AM05 gives ZnGaSnBi2Sb (Imm2, orthorhombic) an energy of mixing ΔE_mix (reference states: ZnGaSnSb3 and ZnGaSnBi3, both in space group Imm2) of -2.633 meV atom⁻¹.